First-principles data

RPBE run on β-manganese pyrovanadate, neutral Va_{V} defect, simulation box of 33 atoms (remark: not the ground state) finished: net spin magnetization integrated over the cell = 25 μ_B, largest local spin magnetic moment μ_spin = 4.485 μ_B
rVV10 run on aluminum arsenide (I-4m2), Sn_{As} defect, +1.5% (001) epitaxial strain, dopant fraction 1/27 (remark: doubtful: the moment doesn't fit the electron count, so bands are partly filled on this k-mesh) finished: net spin magnetization integrated over the cell = 0.749 μ_B, largest local spin magnetic moment μ_spin = 0.197 μ_B
DFT-PBE run on ordered CdS0.6Se0.4 (R3m), neutral Vac_{Cd} defect (site 5 of 5), simulation box of 30 atoms (remark: doubtful: the moment doesn't fit the electron count, so bands are partly filled on this k-mesh) finished: net spin magnetization integrated over the cell = 1.148 μ_B, largest local spin magnetic moment μ_spin = 0.155 μ_B
DFT-PBE run on ordered W0.25Mo0.75S2 (Imm2), Sb_{Mo} defect (site 2 of 2), 1 of 6 replaced (remark: doubtful) finished: net spin magnetization integrated over the cell = 0.130 μ_B, largest local spin magnetic moment μ_spin = 0.040 μ_B
mBJ run on nickel orthotitanate (Fd-3m), Al_{Ti} defect, doped with 12.5% aluminum finished: net spin magnetization integrated over the cell = 31 μ_B, largest local spin magnetic moment μ_spin = 1.736 μ_B
DFT (LDA) run on ordered W0.5Mo0.5Se2 (P-6m2), Sb_{Mo} defect, +2.4% (0001) epitaxial strain, dopant fraction 1/4 (remark: doubtful: the moment doesn't fit the electron count, so bands are partly filled on this k-mesh) finished: net spin magnetization integrated over the cell = 0.592 μ_B, largest local spin magnetic moment μ_spin = 0.153 μ_B
DFT-PBEsol run on PbFCl-type CaFBr (P4/nmm), neutral Br vacancy, 24-atom cell finished: net spin magnetization integrated over the cell = 1 μ_B, largest local spin magnetic moment μ_spin = 0.026 μ_B
DFT (LDA) run on GeSi11 (Cm), neutral Vac_{Si} defect (site 9 of 11), simulation box of 36 atoms (remark: doubtful) finished: net spin magnetization integrated over the cell = 0.500 μ_B, largest local spin magnetic moment μ_spin = 0.236 μ_B